First-principles data

RhPt4Al5(101) surface (space group P4/m), 5.6 Å film | HSE | work function φ 4.51 eV
Sc3Ru2Ir (space group P4/mmm), neutral Ru vacancy, 24-atom cell | TM | density of states within about 0.4 eV of the Fermi energy 0.590 states/eV per atom